{"compound": "hcp gold", "space_group": "P63/mmc", "system": "substitutional Ni, on 1 of 36 sublattice sites", "method": "DFT (PBEsol)", "lattice parameter along the a axis [Å]": 2.830, "unit-cell parameter c [Å]": 4.862, "average nearest-neighbor distance at the 12-coordinate dopant site [Å]": 2.828, "relative change in volume per atom [%]": -0.987}
{"compound": "NbAs (niobium arsenide)", "space_group": "I41md", "system": "Mo-on-Nb substitution, 10% Mo doping", "method": "DFT (PBEsol)", "lattice parameter along the a axis [Å]": 3.433, "unit-cell parameter c [Å]": 11.53, "average nearest-neighbor distance at the 6-coordinate dopant site [Å]": 2.579, "relative change in volume per atom [%]": -0.886}
{"compound": "Sb2S3", "system": "sheet", "method": "DFT (PBE)", "lattice parameter along the a axis [Å]": 3.865, "cell parameter along the b axis [Å]": 11.06, "average distance from each atom to its closest neighbor [Å]": 2.518, "vertical height h between the lowest and highest atoms [Å]": 4.977, "average distance from Sb to its 3 nearest neighbors [Å]": 2.580}
{"compound": "Ge2ScSbTe5", "space_group": "Cm", "method": "DFT (PBEsol)", "lattice parameter along the a axis [Å]": 13.24, "cell parameter along the b axis [Å]": 5.925, "unit-cell parameter c [Å]": 9.313, "D_calc [g/cm3]": 6.034, "average distance from each atom to its closest neighbor [Å]": 2.810, "conventional unit-cell parameter β [°]": 134.3}
{"compound": "As", "system": "sheet", "method": "DFT (PBE)", "lattice parameter along the a axis [Å]": 3.715, "cell parameter along the b axis [Å]": 4.642, "vertical height h between the lowest and highest atoms [Å]": 2.407}
{"compound": "NbSSe", "space_group": "P-6m2", "system": "I-on-Se substitution, on 1 of 8 sublattice sites", "method": "PBE+D3(BJ)", "lattice parameter along the a axis [Å]": 3.374, "unit-cell parameter c [Å]": 12.37, "average nearest-neighbor distance at the 3-coordinate dopant site [Å]": 2.816, "relative change in volume per atom [%]": 2.152}
{"compound": "Ga4PAs3", "space_group": "R3m", "system": "Fe-on-Ga substitution (site 1 of 4), biaxial ε_∥ = -0.5% in (0001) ({111} in cubic indices), 1/16 substitution", "method": "DFT (PBE)", "lattice parameter along the a axis [Å]": 4.001, "unit-cell parameter c [Å]": 39.36, "average nearest-neighbor distance at the 4-coordinate dopant site [Å]": 2.370, "relative change in volume per atom [%]": -0.190}
{"compound": "Cu2WP2Cl2", "system": "Nb-on-W substitution in a sheet, on 1 of 4 sublattice sites", "method": "DFT (r2SCAN)", "lattice parameter along the a axis [Å]": 7.527, "cell parameter along the b axis [Å]": 8.006, "vertical height h between the lowest and highest atoms [Å]": 2.951, "average nearest-neighbor distance at the 4-coordinate dopant site [Å]": 2.341, "relative variation of the area per atom [%]": 0.430}